- MoSi2 (space group I4/mmm), Ni at the Mo position (NiMo): DFT (r2SCAN) (remark: not checked against measurements) formation energy relative to that of Ni's most stable site (extreme Mo-rich limit, where a native defect costs no energy) 4.34 eV, formation energy relative to that of Ni's most stable site (extreme Si-rich limit, where a native defect costs no energy) 0.00 eV, formation energy relative to that of Ni's most stable site (chemical potentials midway between their two extremes) 0.00 eV